Simulation summary

The neutral Sr vacancy in tetragonal Al6 Sr1 Zn2 in #123 (periodic cell with 36 atoms) was studied in HSE03, where its density of states within about 0.4 eV of the Fermi energy equals 0.373 states/eV per atom.
The (11-20) surface of CdZn2S2Se in R3m (5.9 Å film) was studied in HSE06, where its calculated band gap equals 3.12 eV.
the monoclinic Au8 In1 Sn2 (100) surface in #12 (14.7 Å slab) was studied in HSE06, where its calculated band gap equals 0.00 eV.
2H-BaNiO3 in P63/mmc was studied in HSE06, where its length of lattice vector a equals 5.645 Å, its lattice parameter c equals 4.775 Å, its calculated density equals 6.150 g/cm^3, its average nearest-neighbour interatomic distance equals 2.050 Å and its smallest interatomic separation equals 1.855 Å. As measured, it has a = 5.635, c = 4.804 Å (hexagonal, powder X-ray diffraction).
Within HSE06, the tetragonal Au5 Ba2 Ga1 (100) surface in #107 (9.8 Å slab) (remark: doubtful: it includes the strain energy of another functional's geometry) is found to have a surface energy γ of 0.62 J/m².
The (100) surface of Sc2Ni2In in P4/mbm (7.1 Å film) was studied in PBEsol, where its WF equals 3.44 eV.
Cd2Nb2O7 in C2/m was studied in HSE06+BSE, where its median optical excitation energy equals 7.429 eV.
Substitutional Ca on the Sr site in orthorhombic strontium lutetium oxide in #63 (site fraction 1/4) was studied in PBEsol, where its ΔE_sub equals -0.15 eV.